Calculated properties

Formula & Space group & System & Functional & Quadrupole coupling eQVzz/h of ¹¹⁵In [MHz] & Net spin on the atom (in its Voronoi cell) [electrons] \\
\hline
bixbyite In2O3 & Ia-3, #206 & F interstitial next to In-site Ga (F(i)–Ga(In)), charge 0, spin 1/2, on the In site with 6 O at a mean 2.18 Å, about C1 symmetry, nucleus: In with 6 O at 2.12 to 2.32 Å, 2.32 Å from the atom with the most spin & r2SCAN on HSE06 geometries & -128 & -0.004 \\